First-principles data

Formula, Symmetry, System, Method, Remark, Result
protolytic elimination of HCl from GeCl4 + CH3C(O)OH to form GeCl3OC(CH3)(O) in the gas phase, -, -, transition-state theory with Eckart tunneling on PW6B95-D3(BJ)//ωB97X-D3(BJ), the same calculation in ωB97M-V missed its lab check on rates, log10 of the high-pressure-limit rate constant (cm³ molecule⁻¹ s⁻¹) at 100 °C -23.8; log10 of the high-pressure-limit rate constant (cm³ molecule⁻¹ s⁻¹) at 200 °C -21.9; log10 of the high-pressure-limit rate constant (cm³ molecule⁻¹ s⁻¹) at 300 °C -20.6; log10 of the high-pressure-limit rate constant (cm³ molecule⁻¹ s⁻¹) at 400 °C -19.6
reaction of aqueous HF2⁻ with the B(NH2)2–NHB(NH2)2 cluster (BN model) breaking the B–N bond, -, "microsolvated by 3 extra waters, 1 mol/L etchant, associative route", PBE0-D3(BJ)/SMD//B3LYP-D4, this method missed its lab check, ΔG of the product complex vs. separated reactants (25 °C) -8.5 kJ mol⁻¹
monoclinic hafnium oxide, -, "N–Ti defect pair (N_i–Ti_Hf), charge state 0, total spin 1/2, approximate point group C1", PBEsol on HSE06 geometries, this charge is never the stable one, N↑ − N↓ summed over all Hf atoms 0.04 electrons; N↑ − N↓ summed over all N atoms 0.49 electrons; N↑ − N↓ summed over all O atoms 0.50 electrons; N↑ − N↓ summed over all Ti atoms -0.03 electrons
bare (111)-oriented copper surface, -, "Hf atom (bonded to 4 N, and to Cu of the surface) of intact adsorbed Hf(NEtMe)4, areal coverage of 0.67 per square nanometer", PBEsol ΔSCF on r2SCAN+rVV10 geometries, not checked against measurements; less sure for a transition metal in a compound, "core-level Hf 4f7/2 binding-energy shift (relative to Hf bonded to 4 N in gaseous Hf(NEtMe)4, after adding the adsorbate-free surface's work function) 0.35 eV"
"hydroxylated α-Al2O3(0001), with 15.3 bridging OH per nm²", -, "reaction O-H* + YCp3 → O-Y(C5H5)2* + CpH (first ligand exchange), 1.37 nm² cell", transition-state theory on r2SCAN+rVV10, this method missed its lab check on barriers, log10(k_f/s⁻¹) at 100 °C starting from the adsorbed pre-reaction complex 0.4; log10(k_f/s⁻¹) at 200 °C starting from the adsorbed pre-reaction complex 3.0; log10(k_f/s⁻¹) at 300 °C starting from the adsorbed pre-reaction complex 4.7; log10(k_f/s⁻¹) at 400 °C starting from the adsorbed pre-reaction complex 5.9
β-Si3N4(0001) functionalized with NH2 at 6.0/nm² and NH at 6.0/nm², -, "band of the antisymmetric Ru-C stretch of C bonded to O and Ru (mixed with the skeletal bend at C bonded to three C and Ru; one mode per cell) at the reacting site after the step Ru(dmbd)(CO)3 → Ru(dmbd)(CO)2* + CO (dmbd = 2,3-dimethylbutadiene), A_cell = 1.5 nm²", GGA-PBEsol, "not checked against measurements; the product may have lower forms; less sure, as it couples to atoms that were held", infrared intensity per cell for polarization perpendicular to the surface 0.2 km/mol
HZO, Pc, "S substituting for O (SO), at an O site coordinated by 2 Hf and 2 Zr (mean distance 2.19 Å), magnetic moment 1 μB in charge state +5 and 0 μB in charge state +4, metastable configuration in charge state +5", HISS, it has rearranged away from the named sites; one charge is never the lowest (negative U); an unsure charge correction; a lower structure may be missing; the host itself traps this carrier about as well; this method missed its lab check, (+4/+5) thermodynamic transition level above the valence band edge 0.52 eV; (+4/+5) thermodynamic transition level below the conduction band edge 5.97 eV
"orthorhombic MgZnO2 (Pmc2₁) doped with Zr at 3.12% of the Mg sites, i.e. 6.6×10²⁰ Zr per cm³", -, "ordered-alloy model without spin-orbit coupling, periodic arrangement of neutral dopant atoms, undoped bulk r2SCAN cell dimensions", LAK on r2SCAN geometries, not checked against measurements, "ratio of doped to pristine band group velocity at the Fermi level, with supercell folding corrected for 1; unfolded-band spectral weight at k_F 96 %; Zr-projected weight of the band at E_F 1.0 %; band weight on replaced host atom (undoped, at FS) 0.3 %"
a bilayer of GaSe-type Ga2SSe (S-Ga-Ga-Se from the bottom) on ZrS2 in AbC AccA stacking, -, "sites lettered from the bottom, anions in capitals, strained to a common lattice", rev-vdW-DF2, not checked against measurements, valence band edge referenced to the upper vacuum level -5.988 eV; CBM energy referenced to the top-surface vacuum level -5.195 eV
CO adsorbed at bare 4H-SiC (11-20), -, "molecular adsorption, coverage 0.93 nm⁻²", HSE06-D3//r2SCAN+rVV10, the same calculation in r2SCAN+rVV10 missed its lab check, E_ads (negative for stable adsorption) -1.35 eV
bare Ru(0001), -, "band of the umbrella of CH3 bonded to Al (one mode per cell) at the reacting site after the step AlMe3 → AlMe2* + Me*, 1.0 nm² cell", rev-vdW-DF2, such values missed their lab check in r2SCAN+rVV10; the product may have lower forms, harmonic normal-mode frequency 1167 cm^-1
rhodium, Fm-3m, "solute Mn on the (111) surface, substitutional Mn in the Rh edge row of a close-packed step (type B, triangular microfacet), Mn–Mn spacing 8.0 Å along the step, unreconstructed vicinal (332) with 12.3 Å terraces", GGA-PBEsol, -, atomic magnetic moment of manganese 3.6 Bohr magnetons
"aqueous cleavage of the Si-H bond of SiH-H on an edge of a ten-atom cage cut from silicon and capped with H, as on a (100) face (a cluster model of silicon) by acid hydrolysis with H3O⁺", -, "1 M etchant, +3 explicit H2O, direct reaction, no adduct formed", r2SCAN-D4/SMD//B3LYP-D4, "this method missed its lab check; probably too high, as the hydronium must stay beside the bond", ΔG‡ at 25 °C (maximum rise in G from the reactants or any prior minimum) 126.1 kJ mol⁻¹; per-bond log10 TST rate (rate in s⁻¹) for 1 M etchant at T = 25 °C -9.3
isolated Ti adatom on a freestanding 2H-phase WSe2 monolayer biaxially stretched by 2%, -, -, rev-vdW-DF2, such values missed their lab check, (+1/+2) thermodynamic transition level above the valence band edge -0.26 eV; (+1/+2) thermodynamic transition level below the conduction band edge 1.63 eV; (+2/+1) transition level referenced to vacuum -5.67 eV; (0/+1) thermodynamic transition level above the valence band edge -0.53 eV; donor ionization energy (0/+1) 1.89 eV; (+1/0) transition level referenced to vacuum -5.93 eV
zircon-type hafnium silicate, -, "Ti–F defect pair (TiHf–FO), charge -1, spin 1, about Cs symmetry, nucleus: Ti with 7 O at 2.11 to 2.36 Å, part of the defect and with the most spin", r2SCAN on HSE06 geometries, "transition-metal guests' couplings missed their lab check; the orbital term is left out, and may be large; in a test radical the isotropic part was over 25% off the all-electron value", "axial component of the ⁴⁷Ti hyperfine tensor, (A∥ − a_iso)/2 -4.69 MHz"
β-Ga2O3, C2/m, "Pd on Ga's site, charge 0, spin 1/2, on the Ga site with 6 O at a mean 2.00 Å, about C1 symmetry, nucleus: Pd with 6 O at 2.00 to 2.23 Å, part of the defect and with the most spin", r2SCAN on HSE06 geometries, -, Voronoi spin population of the atom 0.621 electrons
the gas-phase protolysis Ta(CH3)(NH2)2Cl2 + NH3 → Ta(NH2)3Cl2 + CH4, -, -, PBE0-D3(BJ)//ωB97X-D3(BJ), the same calculation in ωB97M-V missed its lab check on activation energies, activation enthalpy at 298 K relative to the separated reactants on the singlet surface 27.9 kJ mol⁻¹
"indium gallium oxide (amorphous, 3 In per 1 Ga)", -, "In atom (bonded to 6 O; 3.92 Å from the defect) at interstitial H (charge -1; as a hydroxyl; nearest metals Ga at 2.3 Å, Ga at 2.4 Å, In at 2.8 Å, In at 3.0 Å and In at 3.1 Å)", r²SCAN, "not checked against measurements; a learned potential made the glass; it may ionize in a larger cell; metals trap two of the electrons, and in HSE06 such forms are almost never as stable as charge +1; without the cell's charged background, about 0.2 eV higher per unit of positive charge; with the core hole its sign may differ", In 1s XPS binding energy shift (initial-state approximation) referenced to the mean of all In sites in the defect-free film -0.04 eV; initial-state ΔBE(In 1s) vs. the same atom without the defect -0.03 eV
amorphous In-Ga-Zn-O (In:Ga:Zn = 2:1:2), -, "O atom (bonded to 1 Ga and 3 Zn at 1.91 to 2.06 Å), melt-quench model no. 5, without defects", r²SCAN, "such values missed their lab check; a learned potential made the glass; the sign means little, as η is near 1", nuclear quadrupole coupling constant C_Q of ¹⁷O 3.14 MHz; EFG asymmetry parameter η 1
the reaction Al(Me-amd)(CH3)* → Al(CH3)* + Me-amd* on Al/Cu-terminated θ-CuAl2(101), -, "Me-amd: N,N'-dimethylacetamidinate", rev-vdW-DF2, -, "Al-N bond length in the transition state (breaking bond) 2.48 angstrom; absolute value of the transition-state imaginary frequency, frozen slab 45 cm^-1; net charge on the adsorbate at the saddle point (Bader partitioning) -0.50 e; zero-point energy correction to the forward activation energy 0.00 eV"
O vacancy near the polar 4H-SiC/SiO2 interfaces (model 3), -, "5.3 Å into the amorphous SiO2 from interface 1, the Si face (0001) of 4H-SiC against SiO2, site bonded to 2 Si", HSE, one site in one model, "total spin magnetic moment (q = +1) 1 Bohr magnetons; shortest Si-Si distance across the vacancy in charge state +1 4.51 angstrom; maximum on-site spin moment from Hirshfeld partitioning, on Si, charge state +1 0.67 Bohr magnetons"
"SiO2 (amorphous, surface OH: 4.1 nm⁻²)", -, "band of the antisymmetric deformation of CH3 bonded to C (mixed with the scissor of CH2 bonded to C and N; 3 modes per cell) at the reacting site after the step (O)2Hf(NEtMe)2* + H2O → (O)2Hf(NEtMe)(OH)* + HNEtMe (earlier: Hf(NEtMe)4 binds at O-H and loses NEtMe as HNEtMe, then the grafted group loses NEtMe as HNEtMe to another O-H), A_cell = 1.5 nm²", GGA-PBEsol, "not checked against measurements; one small patch, and a learned potential made the glass; the product may have lower forms", infrared intensity per cell for polarization perpendicular to the surface 5.4 km/mol
bare (111)-oriented platinum surface, -, "F atom (bonded to Pt of the surface) of the adsorbed product of the step WF6 → WF5* + F*, areal coverage of 0.94 per square nanometer", r2SCAN ΔSCF on r2SCAN+rVV10 geometries, "its lab check passed, but had no case like this; the program warned about the relaxation's electronic state; the product may have lower forms", "F 1s binding energy (referenced to the Fermi level, calibrated to one measured line) 681.28 eV"
Sb diffusion along the Σ11 (113)[1-10] symmetric tilt grain boundary in fcc Ir, -, -, RPBE, the same calculation in r2SCAN missed its lab check, "segregation energy, E_seg, with respect to the most stable bulk site in Ir (negative for attraction) -0.60 eV"